Task: estimate the r²SCAN result for the (001) surface of TaPt2 (space group Cmcm) (9.5 Å film).
Answer: ⟨d$_{NN}$⟩ 2.673 Å, film thickness measured between the outermost atomic centers 7.058 Å and shortest nearest-neighbor distance 2.665 Å

Task: estimate the HISS+SOC result for the (010) surface plane of Mo$_3$Nb$_2$Ta (space group Cmmm) (6.9 Å film).
Answer: calculated electronic band gap 0.00 eV